{"formula": "AlSr6Sb2", "sg": "P-62m", "xc": "PBEsol", "heat of formation [eV per atom]": -0.62}
{"formula": "Al3PdSr", "sg": "I4mm", "xc": "r2SCAN", "heat of formation [eV per atom]": -0.56}
{"formula": "Ru3NbTi2", "sg": "P4/mmm", "xc": "BEEF-vdW", "remark": "doubtful: it includes the strain energy of another functional's geometry", "heat of formation [eV per atom]": -0.58}
{"formula": "RuCaBa2O6", "sg": "Fm-3m", "xc": "PBEsol", "remark": "not the ground state", "heat of formation [eV per atom]": -2.29}
{"formula": "GeSe (germanium monoselenide)", "sg": "R-3m", "xc": "LDA", "heat of formation [eV per atom]": -0.23, "lab value": "GeSe (Pnma): formation enthalpy = -50.3 kJ/mol (298.15 K, fluorine combustion calorimetry)"}
{"formula": "NiZrSi", "sg": "P4/nmm", "xc": "r2SCAN+rVV10", "heat of formation [eV per atom]": -0.92}
{"formula": "Zn2Ca3Sr2", "sg": "C2/m", "xc": "OFR2", "remark": "doubtful: it includes the strain energy of another functional's geometry", "heat of formation [eV per atom]": -0.09}
{"formula": "ZnHgBe2TeSe3", "sg": "Cm", "xc": "MACE-MPA-0+D3(BJ) (machine-learned potential)", "heat of formation [eV per atom]": -0.41}
{"formula": "MoUC2", "sg": "Pnma", "xc": "SCAN+rVV10", "remark": "doubtful: it includes the strain energy of another functional's geometry", "heat of formation [eV per atom]": -0.29}
{"formula": "Hg5ZnTe6", "sg": "P31m", "xc": "PBEsol", "heat of formation [eV per atom]": -0.18}
{"formula": "Tl4C2SeS5", "sg": "C2", "xc": "r2SCAN", "heat of formation [eV per atom]": -0.15}
{"formula": "Au2Ca2PSb", "sg": "P3m1", "xc": "vdW-DF3-opt2", "remark": "doubtful: it includes the strain energy of another functional's geometry", "heat of formation [eV per atom]": -0.82}